Computed values

SiO₂ in a low-density amorphous state, reaction Si-O + H2O → Si-OH + H-O of one molecule with one Si-O bond, for one representative 1.63 Å Si–O bond, attacked Si coordinated by 4 O, leaving O by 2 Si, Si–O–Si angle 136° by PBE0-D3(BJ) on r2SCAN+rVV10 geometries (remark: barely checked against measurements; the glass is a bond-switching model; probably about 0.2 eV too low, to judge by coupled cluster on molecules) → transition-state energy (relative to the free gas and the empty glass) 1.38 eV, activation barrier (from the molecule's lowest state beside the bond) 1.43 eV